At the r2SCAN level, LiMgNi2Ti8N12 (C2/m) (remark: the magnetic order is undecided) shows a largest atomic magnetic moment of 0.73 μB, a magnetic polarization J of 0.06 T, a magnitude of the spin polarization at the Fermi level of 35 % and an E(lowest non-FM order) − E(FM) of 0.0 meV per magnetic atom.
According to r2SCAN+U, MnTiIrO6 (P-31m) has a largest atomic magnetic moment of 2.78 μB, a magnetic polarization J of 0.00 T, a magnitude of the spin polarization at the Fermi level of 0.00 % and an E(lowest non-FM order) − E(FM) of -9 meV per magnetic atom.
According to r2SCAN, LuNbGe (P4/nmm) (remark: the magnetic order is undecided) has a largest atomic magnetic moment of 0.18 μB, a magnetic polarization J of 0.12 T, a magnitude of the spin polarization at the Fermi level of 31 % and an E(lowest non-FM order) − E(FM) of 2.7 meV per magnetic atom.
At the r2SCAN+rVV10 level, CoAu2Mo2Te5 (R-3m) (remark: the magnetic order is undecided) shows a largest atomic magnetic moment of 1.66 μB, a magnetic polarization J of 0.08 T and a magnitude of the spin polarization at the Fermi level of 40 %.
At the r2SCAN level, NbIn5Al (P4/mmm) shows a largest atomic magnetic moment of 0.78 μB, a magnetic polarization J of 0.00 T, a magnitude of the spin polarization at the Fermi level of 0.00 % and an E(lowest non-FM order) − E(FM) of -11 meV per magnetic atom.
At the PBEsol level, Cr2Mn2Fe2Si5 (Ibam) shows a largest atomic magnetic moment of 1.04 μB, a magnetic polarization J of 0.00 T and a magnitude of the spin polarization at the Fermi level of 0.00 %.
According to r2SCAN, RbN (C2/m) has a largest atomic magnetic moment of 0.28 μB, a magnetic polarization J of 0.00 T and an E(lowest non-FM order) − E(FM) of -9 meV per magnetic atom.
According to r2SCAN, Mn3Ni (I4/mmm) has a largest atomic magnetic moment of 3.57 μB, a magnetic polarization J of 0.92 T, a magnitude of the spin polarization at the Fermi level of 27 % and an E(lowest non-FM order) − E(FM) of -126 meV per magnetic atom.